| Formula | Space group | Theory | Remark | Result |
|---|---|---|---|---|
| TlAgTe | Cmcm | optB86b-vdW | doubtful: it includes the strain energy of another functional's geometry | E − E(Pnma) 13.07 meV/atom |
| CuNiCo | P3m1 | DFT-HSE06 | - | enthalpy of formation 0.02 eV per atom |